Calculated properties

1. amorphous SiO2 with 4.1 OH per nm², reaction (O)2Al(OiPr)* + H2O → (O)2Al(OH)* + iPrOH (co-reactant's ligand exchange; following O-H* + AlMe2(OiPr) → O-AlMe(OiPr)* + CH4 and then O-H* + O-AlMe(OiPr)* → (O)2Al(OiPr)* + CH4; the grafted Al is bonded to two O, one OH and one Si of the surface), 1.45 nm² cell: RPBE//r2SCAN+rVV10 (remark: r2SCAN+rVV10 missed its lab check on barriers; one patch of a glass that a learned potential made) energy barrier relative to the adsorbed reactants 0.33 eV, energy of the transition state with respect to the infinitely separated reactants -0.41 eV, Ea,rev (from adsorbed products) 0.60 eV, effective activation barrier E_eff (maximum height of any state above any preceding state, desorption included) 0.91 eV